Calculated properties

- SrTiO3 (space group I4/mcm), As migration by the interstitial mechanism, tetragonal, charge +5: HSE06 3D migration barrier 1.89 eV
- monoclinic Ir₃Si₅ (space group #14), self-trapped electron: r²SCAN (remark: no self-trapped carrier was found) trapping energy E_trap 0.00 eV
- orthorhombic RbLaF₄ (101) surface (space group #62), outermost layer Rb, subsurface F and F: r²SCAN filled surface-state level above Ev 0.44 eV, average surface stress (fxx + fyy)/2 (positive in tension) 0.2 N/m
- Gd₂Ti₀.₇₅Sn₁.₂₅O₇ (space group #227), random alloy: r²SCAN average volume per atom 12.7 Å3/atom
- ZrPtSi (space group Pnma), (100) surface, ending in Zr over Pt: r²SCAN surface energy γ 2.47 J/m2
- Tb4PtGa12 (space group Im-3m), (110) surface, ending in half a plane of Ga over Tb2PtGa2: r²SCAN work function Φ 3.99 eV
- α-quartz SiO₂, defect pair of the Li interstitial and an Al substitutional on Si: PBE0 complex binding energy (energy cost of separating the pair) for Al_Si⁰ + Liᵢ⁺ -> (Al_Si–Liᵢ)⁺ 0.32 eV, complex binding energy (energy cost of separating the pair) for Al_Si⁻ + Liᵢ⁺ -> (Al_Si–Liᵢ)⁰ 1.36 eV
- Na2BeSiO4 (space group P21/c), self-trapped hole: r²SCAN trapping energy E_trap 1.04 eV, height of the level above the top of the valence band 2.43 eV, distortion energy E_dist 1.39 eV, hopping energy barrier E_hop 0.35 eV
- α-Al2O3 (space group R-3c), Cl on O's site next to Zr on Al's site: PBE0 (remark: Cl_O–Zr_Al(-2) has rearranged away from the named sites; the host may rearrange around Cl_O–Zr_Al(-2); some electrons of Cl_O–Zr_Al(-3) may be the host's own) E(3−/2−) - E_VBM 8.47 eV
- tetragonal Ba₃In₂O₅F₂ (space group #139): r²SCAN ΔEf -2.79 eV per atom
- monoclinic C₁₄H₈Cu₂N₆O (space group #15), C monovacancy, Wyckoff site 8f, x = 0.05, y = 0.29, z = 0.44, chemical potentials fixed by the decomposition phases: r2SCAN+rVV10 with HSE06 band edges (remark: further charges may be stable) formation energy ΔEf with the Fermi level at the center of the bandgap 2.04 eV
- rutile SnO₂, interstitial vanadium diffusion, net charge +4, unpaired electrons: 1: RPA+ on r2SCAN's orbitals (remark: this method missed its lab check) migration energy along the [0 0 1] direction 0.69 eV